First-principles data

A Mg_Sc center (site 2 of 2) in ScAl₂N₃ [Cm, no. 8] (1 in 6) was studied in SevenNet-0 (machine-learned potential), where its substitution energy E_sub equals 2.29 eV.